Simulation summary

We ran r²SCAN+rVV10 on orthorhombic AuCuGeSe3 [I222] and found that its V/N is 22.7 Å3/atom.
We ran r²SCAN+rVV10 on triclinic ordered PrB2O4I0.5Cl0.5 [P1] and found that its shear modulus G is 37 GPa and its Young's modulus E is 97 GPa.
When monoclinic Mg3Cu2O5 [C2/m] is calculated with r²SCAN+U, the maximum atomic magnetic moment μ_max is 0.65 μ_B and the energy advantage of parallel spin alignment over the best alternative arrangement is -67 meV per magnetic atom.
We ran r²SCAN+rVV10 on In2TeSe5 [P1] and found that its ΔHf is -0.41 eV atom⁻¹.